Simulation summary

[GGA-PBE] La2CdGe in Amm2, No. 38: density of states within about 0.2 eV of the Fermi energy = 1.142 states/eV per atom, mean carrier speed at the Fermi energy = 1.939 10⁵ m/s
[SCAN] CaCl2 in Fm-3m, No. 225: calculated electronic band gap = 5.35 eV; vs lab value: CaCl2 (Pnnm): band gap 10.5 eV (single crystal, XPS and quantum yield)